At the PBEsol with a finer k-mesh on r2SCAN+rVV10 geometries level, an orthorhombic (Pca2_1) Hf0.5Zr0.5O2(001) ferroelectric capacitor with O-terminated IrO2(100) electrodes at zero bias (8 cation planes thick, ordered alloy, rutile IrO2 strained to fit the film, abrupt single-domain model, polarization counted from cubic fluorite, with 1/2 O removed and 1/2 F added for each outermost cation at its top interface) (remark: not checked against measurements; an electrode reconstructed) shows an energy difference between the polarities (polarized up minus down) of 0.28 J/m².
According to LDA on r2SCAN+rVV10 geometries, an orthorhombic (Pca2_1) Hf0.5Zr0.5O2(001) ferroelectric capacitor with Ti-terminated TiN(111) electrodes at zero bias (8 cation planes thick, ordered alloy, rock-salt TiN strained to fit the film, abrupt single-domain model, polarization counted from cubic fluorite, with Zr in place of all the outermost cations at its top interface) (remark: not checked against measurements) has an energy difference between the polarities (polarized up minus down) of 0.12 J/m².
According to r2SCAN+rVV10, a shorted capacitor of tetragonal (P4mm) PbTiO3 (001) on SrO-ended SrRuO3(001) and under Pd(001) (17 cation planes thick, ending in TiO2, cubic perovskite SrRuO3 and fcc Pd strained to fit the film, abrupt single-domain model) (remark: not checked against measurements) has an energy difference between the polarities (polarized up minus down) of 0.42 J/m².
According to r2SCAN+rVV10, a metal–ferroelectric–metal stack (P4mm PbZr0.5Ti0.5O3 (001) film, CoAl (001) electrodes with Co termination, short-circuited) (16 cation planes thick, ending in (Zr,Ti)O2 below and PbO above, ordered alloy, CsCl-type CoAl strained to fit the film, abrupt single-domain model) (remark: not checked against measurements; an energy is sensitive to spin) has an energy difference between the polarities (polarized up minus down) of 0.16 J/m².
At the PBEsol with a finer k-mesh on r2SCAN+rVV10 geometries level, a shorted capacitor of polar (Pca21) Hf0.5Zr0.5O2 (111) between Rh(111) electrodes (6 cation planes thick, ordered alloy, fcc Rh strained to fit the film, abrupt single-domain model, polarization counted from cubic fluorite, with 1/2 O added and 1/2 H added for each outermost cation at its top interface) (remark: not checked against measurements) shows an energy difference between the polarities (polarized up minus down) of -0.26 J/m².
According to PBEsol with a finer k-mesh on r2SCAN+rVV10 geometries, a polar Pca2_1 Hf0.5Zr0.5O2(001) slab between the (110) faces of two tungsten electrodes shorted together (8 cation planes thick, ordered alloy, bcc W strained to fit the film, single domain, polarization counted from cubic fluorite, with Ga in place of all the outermost cations and 1/2 O removed for each outermost cation at its top interface) (remark: not checked against measurements; an interface reacted) has an energy difference between the polarities (polarized up minus down) of -1.21 J/m².
At the PBEsol with a finer k-mesh on r2SCAN+rVV10 geometries level, a shorted capacitor of polar (Pca21) HfO2 (001) between W(110) electrodes (8 cation planes thick, bcc W strained to fit the film, abrupt single-domain model, polarization counted from cubic fluorite, with 1/2 O removed for each outermost cation at its top interface) (remark: not checked against measurements) shows an energy difference between the polarities (polarized up minus down) of 0.21 J/m².
According to spin-polarized r2SCAN+rVV10 on geometries relaxed without spin, a polar Pca2_1 Hf0.5Zr0.5O2(001) slab between the (110) faces of two molybdenum electrodes shorted together (8 cation planes thick, ordered alloy, bcc Mo strained to fit the film, abrupt single-domain model, polarization counted from cubic fluorite, with Mo in place of all the outermost cations and 1 O added for each outermost cation at its top interface) (remark: not checked against measurements; an energy is sensitive to spin) has an energy difference between the polarities (polarized up minus down) of -1.03 J/m².
According to spin-polarized r2SCAN+rVV10 on geometries relaxed without spin, an orthorhombic (Pca2_1) Hf0.5Zr0.5O2(001) ferroelectric capacitor with O-terminated RuO2(100) electrodes at zero bias (8 cation planes thick, ordered alloy, rutile RuO2 strained to fit the film, abrupt single-domain model, polarization counted from cubic fluorite, with 1 O removed for each outermost cation at its top interface) (remark: not checked against measurements; an electrode reconstructed; an energy is sensitive to spin) has an energy difference between the polarities (polarized up minus down) of 0.33 J/m².